Simulation summary

Task: estimate the DD-PBE0 on HSE06 geometries result for mercury at a substitutional site in diamond (C) (charge +1, spin 3/2, about Td symmetry, nucleus: C with 4 C at 1.52 to 1.54 Å, 3.66 Å from the atom with the most spin, mean of 12 alike).
Answer: isotropic ¹³C hyperfine coupling a 2.21 MHz, axial ¹³C hyperfine coupling b (A∥ = a + 2b) 0.57 MHz and net spin on the atom (in its Voronoi cell) 0.010 electrons

Q: What does PBEsol on HSE06 geometries give for a defect pair of a titanium substitutional on silicon and a magnesium substitutional on silicon in 4H-SiC (space group P6_3mc) (4H polytype, charge 0, spin 1, on the quasi-cubic site of Si and the quasi-cubic site of Si, about C1 symmetry, nucleus: C with 3 Si at 1.84 to 1.87 Å and 1 Mg at 2.14 Å, 3.5 Å from the atom with the most spin) (remark: the ground state is unsure)?
A: The isotropic ¹³C hyperfine coupling a is 10.2 MHz, the axial ¹³C hyperfine coupling b (A∥ = a + 2b) is 14.5 MHz and the net spin on the atom (in its Voronoi cell) is 0.319 electrons.